DFT results

| Compound | Space group | Case | Functional | Remark | Result | expt. |
|---|---|---|---|---|---|---|
| BaLaSb | I4/mmm | neutral H in an interstitial position, simulation box of 30 atoms | r2SCAN meta-GGA | - | near-Fermi-level density of states (DOS, window half-width ≈ 0.4 eV) 1.011 states/eV per atom | - |
| LuTlPo$_2$ | R$\bar{3}$m | (11$\bar{2}$0)-oriented surface, 4.4 Å thick film | r2SCAN meta-GGA | - | calculated energy band gap 2.01 eV | - |
| Au$_5$AgZn$_4$ | P4/mmm | (1 1 0)-oriented surface, 4.3 Å thick film | HSE06 hybrid DFT | doubtful: it includes the strain energy of another functional's geometry | γ$_{surf}$ 0.80 J m-2 | - |
| Fr2HCl | R-3m | - | PET-MAD-S 1.6 (machine-learned potential) | - | bulk modulus K 12 GPa | - |
| high-pressure clinoenstatite (MgSiO$_3$) | C2/c | - | r2SCAN-L | - | calculated largest energy gap near the Fermi level 5.164 eV; calculated electronic gap between occupied and empty levels 5.164 eV | MgSiO3 (enstatite, Pbca): band gap 8.8 eV (300 K, normal-incidence specular reflectance) |
| TaNb$_2$Si$_2$ | P4/mbm | neutral Si vacancy, simulation box of 30 atoms | TM | - | near-Fermi-level density of states (DOS, window half-width ≈ 0.4 eV) 0.480 states/eV per atom | - |
| Sc$_9$ZrAl$_2$ | P4/mmm | Ga-on-Al substitution, 1 out of 4 | r2SCAN+SOC | doubtful: it includes the strain energy of another functional's geometry | ΔE$_{sub}$ -0.28 eV | - |
| Ba$_2$ZnNAs | P2$_1$/m | (0 1 0)-oriented surface, 6.2 Å thick film | DFT (PBEsol) | - | calculated minimum vertical band gap 0.360 eV | - |
| V$_5$Se$_2$S$_2$ | C2/m | - | DFT (PBEsol) | - | formation enthalpy -0.89 eV/atom | - |
| Na$_2$Ca$_2$C$_3$O$_9$ | Amm2 | Ge-on-C substitution (site 1 of 2), 1 out of 6 | HSE06 hybrid DFT | - | cell parameter a 4.942 angstrom; unit-cell parameter b 11.36 angstrom; unit-cell edge length c 7.324 angstrom; average of the 3 shortest interatomic distances from the doping site 1.672 angstrom; relative change in volume per atom 5.189 % | - |
| fcc Ni | - | - | PBEsol+DMFT | - | largest paramagnetic-state d-shell local moment at long times 0.311 μB; largest instantaneous d-shell magnetic moment 1.038 μB | - |
| MnCoGa2 | I4/mmm | Sn substituting for Ga, 1 in 16 | r2SCAN meta-GGA | doubtful: it relaxed to a cell whose proportions differ from the given one's by over 8% | near-Fermi-level density of states (DOS, window half-width ≈ 0.4 eV) 0.362 states/eV per atom; total spin moment m$_s$ of the cell 0.000 μB; maximum local spin moment 3.577 μB | - |